amorphous SiO2 surface bearing 4.1 OH groups per nm², (cyclopentadienyl)tris(dimethylamido)hafnium adsorbed on a full inhibitor layer of acetic acid (bound by AcOH + OH* → C2H3O2* + H2O; 3.4 per nm²), 1.45 nm² cell / transition-state theory on rev-vdW-DF2//r²SCAN+rVV10 (remark: not checked against measurements; one patch of a glass that a learned potential made; the slab has a lower form; with estimated vibrations) / log10 of the rate constant of molecular desorption in s⁻¹ (150 °C) 12.1